## Ca3In (Fm-3m), -0.75% biaxial strain in the (111) plane
CHGNet 0.3.0 (machine-learned potential) results
energy relative to the unstrained cell: 0.612 meV/atom
mean in-plane stress, positive in tension: -0.410 GPa

## SrPbZrTiO₆ (P4mm, #99), [001] axis strained uniaxially by +3%
MACE-MPA-0 (machine-learned potential) results
energy relative to the unstrained cell: 1.948 meV/atom
uniaxial stress, positive in tension: 1.314 GPa

## ScTlSe₂ (scandium thallium selenide) (R3̄m, #166), [0001] axis strained uniaxially by -2.4%
r2SCAN results
energy relative to the unstrained cell: 3.485 meV/atom
uniaxial stress, positive in tension: -1.712 GPa

## PdNiGe (palladium nickel germanide) (P4/nmm, #129), biaxially strained by +1.5% in the (001) plane
MACE-MPA-0 (machine-learned potential) results
energy relative to the unstrained cell: 3.945 meV/atom
mean in-plane stress, positive in tension: 2.951 GPa

## Nb5Si3 (P63/mcm), -1% biaxial strain in the (11-20) plane
PBEsol results
energy relative to the unstrained cell: 3.774 meV/atom
mean in-plane stress, positive in tension: -3.707 GPa

## Ni2GaSb (Pmn21), +1.2% uniaxial strain along [001]
MACE-MPA-0 (machine-learned potential) results
energy relative to the unstrained cell: 0.210 meV/atom
uniaxial stress, positive in tension: 0.360 GPa

## Cu2ZnSnS4 (I-4), +1.12% shear strain between [100] and [001]
LDA results
energy relative to the unstrained cell: 0.360 meV/atom
shear stress: 0.546 GPa

## YScAlN₃ (yttrium scandium aluminum nitride) (Imm2, #44), biaxially strained by -1% in the (010) plane
PET-OMat-S (machine-learned potential) results
energy relative to the unstrained cell: 2.892 meV/atom
mean in-plane stress, positive in tension: -4.087 GPa

## ordered Sn₀.₂Si₀.₈ (R3m, #160), biaxially strained by +0.75% in the (0001) plane
r2SCAN results
energy relative to the unstrained cell: 1.472 meV/atom
mean in-plane stress, positive in tension: 1.361 GPa

## Zr₃O (zirconium oxide) (R3̄c, #167), [0001] axis strained uniaxially by +1%
PBE results
energy relative to the unstrained cell: 0.884 meV/atom
uniaxial stress, positive in tension: 1.600 GPa

## SiCl₃ (C2/m, #12), strained +4.5% in shear between [010] and [100]
r2SCAN+D3(BJ) results
energy relative to the unstrained cell: 1.151 meV/atom
shear stress: 0.286 GPa

## Ba₂ZrTiO₆ (barium zirconium titanium oxide) (P4/mmm, #123), biaxially strained by +1.5% in the (001) plane
rigid-ion Morse (force field) results
energy relative to the unstrained cell: 6.094 meV/atom
mean in-plane stress, positive in tension: 4.552 GPa

## ordered Ga₀.₅Al₀.₅As (P3m1, #156), (0001) in-plane biaxial strain of -2.4%, no out-of-plane cell relaxation
PBEsol results
energy relative to the unstrained cell: 15.72 meV/atom
mean in-plane stress, positive in tension: -4.771 GPa

## HfGe₂Si₃N₈ (Cm, #8), ε = +2.4% along [001], all other strain components zero
PET-OMat-S (machine-learned potential) results
energy relative to the unstrained cell: 7.173 meV/atom
uniaxial stress, positive in tension: 9.161 GPa

## corundum-type Ti₂O₃ (R3̄c, #167), [0001] axis strained uniaxially by +0.5%
MACE-MPA-0 (machine-learned potential) results
energy relative to the unstrained cell: 0.114 meV/atom
uniaxial stress, positive in tension: 0.680 GPa

## Zr₆CN₅ (C2/m, #12), biaxially strained by +1.5% in the (010) plane
PET-MAD-S 1.6 (machine-learned potential) results
energy relative to the unstrained cell: 8.972 meV/atom
mean in-plane stress, positive in tension: 7.416 GPa

## MgSn2O5 (Cmcm), +2% uniaxial strain along [010], other dimensions held
PBEsol results
energy relative to the unstrained cell: 3.957 meV/atom
uniaxial stress, positive in tension: 5.075 GPa

## ordered Hf₀.₆Zr₀.₄N (R3̄m, #166), [11̄00] axis strained uniaxially by +1%
PET-OMAD-S (machine-learned potential) results
energy relative to the unstrained cell: 1.109 meV/atom
uniaxial stress, positive in tension: 3.072 GPa

## AlBN₂ (P3m1, #156), (0001) in-plane biaxial strain of -3.6%, no out-of-plane cell relaxation
PBEsol results
energy relative to the unstrained cell: 43.84 meV/atom
mean in-plane stress, positive in tension: -25.42 GPa

## Ba₂TiSnO₆ (barium titanium tin oxide) (P4/mmm, #123), biaxially strained by -1% in the (001) plane
PBEsol results
energy relative to the unstrained cell: 3.013 meV/atom
mean in-plane stress, positive in tension: -3.428 GPa

## beta-TaNO (P2₁/c, #14), ε = +3% along [100], all other strain components zero
SevenNet-l3i5 (machine-learned potential) results
energy relative to the unstrained cell: 11.70 meV/atom
uniaxial stress, positive in tension: 11.10 GPa

## In₄Te₂SeS (P3m1, #156), biaxially strained by +1.5% in the (0001) plane
PET-MAD-S 1.6+D3(BJ) (machine-learned potential) results
energy relative to the unstrained cell: 3.290 meV/atom
mean in-plane stress, positive in tension: 1.083 GPa

## GeSiO4 (P321), -0.8% biaxial strain in the (0001) plane
rigid-ion Morse (force field) results
energy relative to the unstrained cell: 0.997 meV/atom
mean in-plane stress, positive in tension: -1.119 GPa

## 2H-BaCoO3 (P63/mmc), +2% biaxial strain in the (0001) plane, other dimensions held
PET-OMat-S (machine-learned potential) results
energy relative to the unstrained cell: 6.967 meV/atom
mean in-plane stress, positive in tension: 4.013 GPa

## Al₄TeSe₂S (P3m1, #156), biaxially strained by -0.75% in the (0001) plane
PBE+D3(BJ) results
energy relative to the unstrained cell: 1.039 meV/atom
mean in-plane stress, positive in tension: -0.847 GPa

## ordered In₁.₅Al₀.₅O₃ (R3, #146), biaxially strained by +0.8% in the (0001) plane
SevenNet-l3i5 (machine-learned potential) results
energy relative to the unstrained cell: 1.640 meV/atom
mean in-plane stress, positive in tension: 2.736 GPa

## LiGaVS₄ (lithium gallium vanadium sulfide) (Imma, #74), (100) in-plane biaxial strain of +3%, no out-of-plane cell relaxation
PBEsol results
remark: doubtful
energy relative to the unstrained cell: 14.30 meV/atom

## Hf2Ti2AlN3 (P-3m1), +1.5% biaxial strain in the (0001) plane
PET-MAD-S 1.6 (machine-learned potential) results
energy relative to the unstrained cell: 6.247 meV/atom
mean in-plane stress, positive in tension: 5.179 GPa

## ordered CdSe₀.₄Te₀.₆ (I4̄m2, #119), strained +2.4% in shear between [110] and [001]
bond-order (force field) results
energy relative to the unstrained cell: 1.316 meV/atom
shear stress: 0.555 GPa

## In₃GaSbBi₃ (Pmm2, #25), [100] axis strained uniaxially by -1%
PBEsol results
energy relative to the unstrained cell: 0.371 meV/atom
uniaxial stress, positive in tension: -0.375 GPa

## ordered InP₀.₈As₀.₂ (I4̄m2, #119), biaxially strained by +0.75% in the (001) plane
PBE results
energy relative to the unstrained cell: 0.737 meV/atom
mean in-plane stress, positive in tension: 0.593 GPa

## Ga4PN3 (P-43m), -2% biaxial strain in the (111) plane
PBEsol results
energy relative to the unstrained cell: 11.42 meV/atom
mean in-plane stress, positive in tension: -6.993 GPa